DFT results

Ba2WO5 (space group Pnma), +2.4% strain applied along the [100] axis; CHGNet 0.3.0+D3(BJ) (machine-learned potential); E_strain: 2.193 meV atom⁻¹; tension-positive uniaxial stress: 1.784 GPa
MoRu2Ni (space group P4/mmm); r2SCAN meta-GGA; mean density of states in a window of roughly ±0.2 eV centred on E_F: 0.607 states/eV per atom; avg. Fermi velocity v_F: 4.928 10⁵ m/s
Ag2CuAuGa8 (space group I4/mmm); DFT (PBEsol); mean density of states in a window of roughly ±0.4 eV centred on E_F: 0.305 states/eV per atom; energy of mixing ΔE_mix (reference states: AgCuGa4 and AgAuGa4, both in space group P4/mmm): 0.451 meV atom⁻¹
MgCdZn2Te4 (space group R3m); DSH; calculated minimum direct energy gap: 2.275 eV
SrYInSnO6 (space group R3); HSE06 hybrid DFT; m_e*: 0.34 mₑ
La2RuGe (space group Amm2); DFT (PBEsol); mass per unit volume: 7.754 g/cm3; length of lattice vector b: 4.541 angstrom; ⟨d⟩ from the Ru site to its 9 NNs: 3.014 angstrom
Ca3Zn2Ga (space group P4/mmm), under biaxial strain of +1% in the (100) plane; HSE06 hybrid DFT; calculated band-gap energy: 0.0 eV
CrNb2CN2 (space group Immm), +3% biaxial strain in the (010) plane, other dimensions held; HSE06 hybrid DFT; magnetic moment per atom: 0.0 Bohr magnetons per atom
Rb2SBr6 (space group Fm-3m); DFT (PBEsol) (remark: doubtful); directional harmonic mean hole mass ⟨1/m_h*⟩⁻¹: 0.973 mₑ
Fr2KYBr6 (space group Fm-3m); PET-MAD-S 1.6 (machine-learned potential); volume: 42 Å³ per atom
alpha-germanium(II) telluride (space group R3m), strained +1.8% in shear between [11-20] and [1-100]; AM05; calculated minimum direct energy gap: 0.532 eV
Pb3SnSe4 (space group P4/mmm); GFN1-xTB (tight binding); volume: 25 Å³ per atom
L12 VPd3, under biaxial strain of +2.4% in the (111) plane; r2SCAN+rVV10 (remark: not the ground state); magnetic moment per atom: 0.3 Bohr magnetons per atom
CaMgYZn (space group P4mm); PET-OMat-S (machine-learned potential) (remark: doubtful: it relaxed to a cell whose proportions differ from the given one's by over 8%); volume: 27 Å³ per atom
Mg2Zn3S2SeTe2 (space group Cm); r2SCAN meta-GGA; volume: 25 Å³ per atom
rhombohedral divanadium trioxide, +2.4% strain along the [0001] axis, no transverse cell relaxation; DFT (PBEsol); mean density of states in a window of roughly ±0.2 eV centred on E_F: 0.304 states/eV per atom; largest atomic spin magnetic moment: 0.886 Bohr magnetons; vs measured: unstrained V2O3 (R-3c): ordered moment = 1.2 μB (for V)
Hg3PtSn8 (space group Pm-3m); SevenNet-l3i5 (machine-learned potential); lowest ω_opt(Γ) (< 0 if imaginary): 26.78 1/cm
CoPtSe4 (space group P2/m); PBEsol+DMFT; largest screened d-shell local moment in the paramagnetic phase: 0.054 Bohr magnetons; maximum short-time (τ = 0) d-shell moment: 1.340 Bohr magnetons; quasiparticle mass renormalization: 1.122
antiperovskite Co3MgC (space group Pm-3m); r2SCAN meta-GGA (remark: doubtful: the cell isn't fully relaxed); mean density of states in a window of roughly ±0.2 eV centred on E_F: 1.199 states/eV per atom; spin polarisation of the electronic states near the Fermi level: -74.54 %; largest atomic spin magnetic moment: 1.358 Bohr magnetons
CaCoSn (space group P4/nmm); DFT (PBEsol) (remark: without LO-TO splitting); ω_max(Γ): 224 1/cm
CoNiAl2 (space group Pmc21); DFT (PBEsol); bulk modulus B: 164 GPa
Zr2AlN (space group R-3m), on the lattice of Zr2InN; r2SCAN+rVV10; mean density of states in a window of roughly ±0.2 eV centred on E_F: 0.391 states/eV per atom; avg. Fermi velocity v_F: 4.573 10⁵ m/s
AlClIBr (space group P1); DFT-LDA (remark: doubtful: it includes the strain energy of another functional's geometry); energy of mixing ΔE_mix (reference states: AlClBr2 and AlClI2, both in space group P1): 7.273 meV atom⁻¹
Na2SnTeO6 (space group R3), +2% strain applied along the [0001] axis; HSE06 hybrid DFT; calculated minimum direct energy gap: 4.521 eV